Calculated properties

HSE06@PBE gives a sheet of BiSbSeTe2 (space group R3m) (3 layers) a calculated lowest direct bandgap of 0.498 eV.
SevenNet-l3i5 (machine-learned potential) predicts that a Si_Pt^{0} center in PtSi4 (space group P4/nbm) (40-atom cell, Si-rich) has a formation enthalpy of 2.13 eV.
LDA predicts that PbGeBi2Te5 (space group P1) (remark: doubtful: it includes the strain energy of another functional's geometry) has a ΔEf of -0.15 eV atom⁻¹.
PBEsol gives CdHfAs2O8 (space group I-4m2) a bulk modulus B of 160 GPa.
LDA gives the TaWMo2(0 1 0) surface (space group Cmm2) (6.8 Å film) a density of electronic states g(E) within roughly 0.2 eV on either side of the Fermi level of 0.956 states/eV per atom.
PBEsol gives a Va_Cl^{0} center (6-fold site) in Li6ZnCl8 (space group Fm-3m) (30-atom cell, from the pure elements) a formation enthalpy of 4.62 eV.
PBEsol gives a neutral Au-on-Y antisite in YAuPb (space group F-43m) (24-atom cell) a density of electronic states g(E) within roughly 0.4 eV on either side of the Fermi level of 0.296 states/eV per atom.
vdW-DF-C09 predicts that ZrMoTe8 (space group P422) has a ΔEf of -0.31 eV atom⁻¹.